Crystal; Symmetry; System; Method; Remark; Result; measured
intermetallic Au5In; R32; -; r²SCAN; -; formation energy per atom -0.1 eV atom⁻¹; -
KAg4F4; Cmmm; -; GGA-PBE; -; formation energy per atom -1.3 eV atom⁻¹; -
holmium oxybromide; P4/nmm; -; r²SCAN+rVV10; -; formation energy per atom -3.3 eV atom⁻¹; -
barium manganese oxide (Ba2Mn3O8); C2/m; -; r²SCAN; -; formation energy per atom -2.4 eV atom⁻¹; -
thallium mercury tin telluride (Tl2HgSnTe4); C222; -; r²SCAN+rVV10; -; formation energy per atom -0.2 eV atom⁻¹; -
PbGd4Se3; I4/mmm; -; r²SCAN; -; formation energy per atom -1.7 eV atom⁻¹; -
gold rhenium bromide (Au2ReBr6); P-1; -; r²SCAN+rVV10; -; "maximum magnetic moment on an individual atom 1.81 Bohr magnetons; μ_0M 0.00 T; E(lowest non-FM order) − E(FM) -18 meV per magnetic atom"; -
Fe4Rh; I4/m; -; r²SCAN; -; formation energy per atom -0.1 eV atom⁻¹; -
KC8Br; P21/m; -; r²SCAN+rVV10; -; formation energy per atom -0.4 eV atom⁻¹; -
intermetallic Au3In2Sn4; P3m1; -; r²SCAN; -; magnetic moment per atom 0.0 μB per atom; -
α-lithium magnesium nitride; F-43m; non-spin-polarized; r²SCAN; -; bulk modulus B_0 108 GPa; -
thallium lead vanadium oxide (TlPbVO4); Ama2; -; r²SCAN; -; magnetic moment per atom 0.0 μB per atom; -
sodium indium bromide (NaIn4Br5); Cmcm; -; r²SCAN+rVV10; -; formation energy per atom -0.9 eV atom⁻¹; -
cesium silver technetium bromide (Cs2AgTcBr6); Fm-3m; -; r²SCAN; -; formation energy per atom -1.2 eV atom⁻¹; -
chromium fluoride (Cr3F7); P2_1/m; -; r²SCAN+U; -; "theoretical density 3.70 g/cm^3; signed distance to the hull of all other phases (positive above) 27 meV atom⁻¹"; -
scandium technetium carbide (Sc3TcC4); Immm; -; r²SCAN; -; "theoretical density 5.01 g/cm^3; signed distance to the hull of all other phases (positive above) 28 meV atom⁻¹; cohesive energy 6.67 eV atom⁻¹; Fermi-level density of states 0.24 per eV per atom"; -
As2 Ge1 Pa2; P4/nmm; -; r²SCAN; -; "theoretical density 9.97 g/cm^3; signed distance to the hull of all other phases (positive above) 33 meV atom⁻¹; cohesive energy 5.44 eV atom⁻¹; Fermi-level density of states 0.75 per eV per atom"; -
Ge1 Mn2 Se4; I-42m; -; r²SCAN; -; "theoretical density 4.48 g/cm^3; signed distance to the hull of all other phases (positive above) 11 meV atom⁻¹; cohesive energy 3.58 eV atom⁻¹"; Ge1 Mn2 Se4 (orthorhombic): density = 5.062 g/cm³ (X-ray density from lattice parameters)
As1 Cd1 O6 Sb1; P312; -; r²SCAN+rVV10; -; cell volume per atom 12 Å³ per atom; -
Br1 I2 Pd1; Cc; -; HSE; -; computed band gap E_g 0.8 eV; -
lithium thioindate; Cm; -; DD-RSH-CAM with spin-orbit coupling; -; computed excess of the smallest direct bandgap over the fundamental bandgap at the DD-RSH-CAM level 0.00 eV; -
strontium gold fluoride (SrAuF); P4/nmm; -; DD-r²SCANH with spin-orbit coupling; -; computed band gap E_g 1.3 eV; -
KMnO2; C2/m; -; r²SCAN+U+rVV10; -; theoretical density 4.09 g/cm^3; -
lithium nickel iron oxide (LiNiFeO4); Imma; -; a study of an altermagnet's splitting in HSE06 (with r²SCAN's k-mesh correction); from a coarse k-mesh; average altermagnetic spin splitting (HSE06) 0.037 eV; -